DFT results

Compound	Symmetry	Case	Functional	Remark	Transition level above valence band (+3/+2) [eV]	Transition level below conduction band (+3/+2) [eV]	Transition level above valence band (+2/+1) [eV]	Transition level below conduction band (+2/+1) [eV]	Transition level above valence band (+1/-1) [eV]	Transition level below conduction band (+1/-1) [eV]
Be2PN3	Cmc21	Va_N center, site multiplicity 8, Wyckoff letter b, coordinates 0.16, 0.17, 0.38	r²SCAN with HSE06 band edges	further charges may be stable	0.55	5.78	0.90	5.42	4.64	1.68